Crystal, Symmetry, System, Method, "Layer thickness d (OD = 3, λ = 193 nm) [nm]", n_film(193 nm), Optical constant k of the film at 193 nm
monoclinic Mn2GeSi, P21, gap: HSE06, "r²SCAN, with independent particles", 36, 2.43, 2.80
triclinic Ag4Cd4Ga3AlTe6Se6, P1, gap: HSE06, "r²SCAN with the gap of HSE06, with independent particles", 51, 2.11, 2.05
monoclinic Ag3Ru4Te8SBr, P21, gap: HSE06, "r²SCAN+rVV10 with the gap of HSE06, with independent particles", 62, 1.63, 1.73
tetragonal Pt4SeS3, P-42m, gap: HSE06, "r²SCAN with the gap of HSE06, with independent particles", 75, 2.24, 1.38